WPt5 (P4/mmm)
functional: optB88-vdW
mean density of states in a window of roughly ±0.2 eV centred on EF: 1.255 states/eV per atom

Ge₇Si₂C (R3m), at p = 3 GPa
functional: HSE06
mean density of states in a window of roughly ±0.2 eV centred on EF: 0.043 states/eV per atom

PdAu4Ag (F-43m)
functional: r²SCAN
mean density of states in a window of roughly ±0.2 eV centred on EF: 0.302 states/eV per atom

Sc₄Sn₃Ge (Pmm2)
functional: GGA-PBEsol
mean density of states in a window of roughly ±0.2 eV centred on EF: 0.576 states/eV per atom

YPd₂Pb₂ (I4/mmm)
functional: AM05
mean density of states in a window of roughly ±0.2 eV centred on EF: 0.561 states/eV per atom

Eu₂AgAuAs₂ (P6̄m2)
functional: r²SCAN
mean density of states in a window of roughly ±0.2 eV centred on EF: 0.711 states/eV per atom
spin polarization near EF: 97.49 %
largest single-site spin moment (m_max): 6.538 μ_B

TbTe (Fm-3m), -2% biaxial strain in the (110) plane
functional: GGA-PBEsol
remark: doubtful: the cells may be in different spin or electronic states, so their differences needn't come from the stated change
mean density of states in a window of roughly ±0.2 eV centred on EF: 3.659 states/eV per atom
mean carrier speed at the Fermi energy: 0.883 10⁵ m/s
spin polarization near EF: -89.51 %
largest single-site spin moment (m_max): 5.520 μ_B
E_strain: -7.062 meV/atom

Ta7Pd (Pm-3)
functional: vdW-DF-cx
mean density of states in a window of roughly ±0.2 eV centred on EF: 1.160 states/eV per atom

TaCoNiPt (F4̄3m)
functional: MS2
mean density of states in a window of roughly ±0.2 eV centred on EF: 0.594 states/eV per atom
mean carrier speed at the Fermi energy: 3.071 10⁵ m/s

BaBi₂ (Fd3̄m)
functional: r²SCAN
mean density of states in a window of roughly ±0.2 eV centred on EF: 0.574 states/eV per atom

Hf2TiTe6 (C2/m)
functional: HSE06+D3(BJ)
mean density of states in a window of roughly ±0.2 eV centred on EF: 0.172 states/eV per atom

V₂W₃Sn (Cmmm)
functional: LDA
mean density of states in a window of roughly ±0.2 eV centred on EF: 0.648 states/eV per atom

Sr₃Zn₄Si₂ (C2/m), at p = 6 GPa
functional: PBEsol+D3(BJ)
mean density of states in a window of roughly ±0.2 eV centred on EF: 0.413 states/eV per atom

Co₃Ag₂Cu₂ (Cm), at p = 5 GPa
functional: MVS
mean density of states in a window of roughly ±0.2 eV centred on EF: 0.708 states/eV per atom
spin polarization near EF: -64.25 %
largest single-site spin moment (m_max): 1.928 μ_B

CrMoO₆ (P4/mmm), at p = 7.5 GPa
functional: LDA
mean density of states in a window of roughly ±0.2 eV centred on EF: 0.466 states/eV per atom

AgCu (P4/mmm)
functional: r²SCAN
mean density of states in a window of roughly ±0.2 eV centred on EF: 0.280 states/eV per atom
mean carrier speed at the Fermi energy: 10.41 10⁵ m/s
polycrystalline shear modulus in the Voigt-Reuss-Hill approximation: 38.21 GPa
Young's modulus (Voigt–Reuss–Hill average): 104.1 GPa
second-order elastic constant C11: 192.1 GPa
second-order elastic constant C12: 80.10 GPa

Na₂RuBr₆ (R3̄), in the Ag₂RuBr₆ lattice
functional: rev-vdW-DF2
mean density of states in a window of roughly ±0.2 eV centred on EF: 0.554 states/eV per atom
spin polarization near EF: -96.13 %
largest single-site spin moment (m_max): 1.328 μ_B

SrNbF₆ (Fm3̄m), -3.6% strain applied along the [110] axis
functional: r²SCAN
mean density of states in a window of roughly ±0.2 eV centred on EF: 1.795 states/eV per atom
E_strain: 1.521 meV/atom
σ (uniaxial, tension positive): -0.567 GPa

Mg₄NiPdGe₂ (P6̄m2), in the Mg₄PtPdGe₂ lattice
functional: r²SCAN
mean density of states in a window of roughly ±0.2 eV centred on EF: 0.261 states/eV per atom

Mg₅Zr₃ (I4/mmm)
functional: WC
mean density of states in a window of roughly ±0.2 eV centred on EF: 1.042 states/eV per atom

Ca₂Cu₃AlGe₄ (P4̄m2)
functional: GGA-PBEsol
mean density of states in a window of roughly ±0.2 eV centred on EF: 0.258 states/eV per atom

CoNi₂Zn (P4/mmm)
functional: GGA-PBEsol
mean density of states in a window of roughly ±0.2 eV centred on EF: 1.332 states/eV per atom
mean carrier speed at the Fermi energy: 1.989 10⁵ m/s
spin polarization near EF: -75.15 %
polycrystalline shear modulus in the Voigt-Reuss-Hill approximation: 69.04 GPa
Young's modulus (Voigt–Reuss–Hill average): 185.2 GPa
second-order elastic constant C11: 232.5 GPa

Fe₇Ni₃ (C2/m), +1% strain applied along the [001] axis
functional: HSE06
mean density of states in a window of roughly ±0.2 eV centred on EF: 0.336 states/eV per atom
spin polarization near EF: -37.68 %
largest single-site spin moment (m_max): 3.195 μ_B

Ba₃SrMg₄ (P4/mmm), +1.5% strain applied along the [001] axis
functional: GGA-PBEsol
mean density of states in a window of roughly ±0.2 eV centred on EF: 0.852 states/eV per atom
σ (uniaxial, tension positive): 0.072 GPa

CdCu₂O₃ (Cmmm)
functional: r²SCAN
mean density of states in a window of roughly ±0.2 eV centred on EF: 0.312 states/eV per atom

Ta₂Ge (I4/mcm)
functional: LDA
mean density of states in a window of roughly ±0.2 eV centred on EF: 0.601 states/eV per atom

IrNi₆Cu (P4/mmm)
functional: GGA-PBEsol
mean density of states in a window of roughly ±0.2 eV centred on EF: 1.547 states/eV per atom
spin polarization near EF: -19.95 %
largest single-site spin moment (m_max): 0.444 μ_B

Sc2Cu6Ge (C2/m), at 6 GPa
functional: TASK
mean density of states in a window of roughly ±0.2 eV centred on EF: 0.426 states/eV per atom

Mn₄RhPdNi₂ (Cmmm), at p = 10 GPa
functional: GGA-PBEsol
mean density of states in a window of roughly ±0.2 eV centred on EF: 1.353 states/eV per atom
spin polarization near EF: 27.59 %
largest single-site spin moment (m_max): 1.353 μ_B

Na₂Ag₂GeSn (P6̄m2)
functional: GGA-PBEsol
mean density of states in a window of roughly ±0.2 eV centred on EF: 0.375 states/eV per atom

LaCoAl6 (P4/mmm)
functional: r²SCAN+rVV10
mean density of states in a window of roughly ±0.2 eV centred on EF: 0.394 states/eV per atom

Al₂O (I4₁/amd), in the Sc₂O lattice
functional: GGA-PBEsol
mean density of states in a window of roughly ±0.2 eV centred on EF: 0.312 states/eV per atom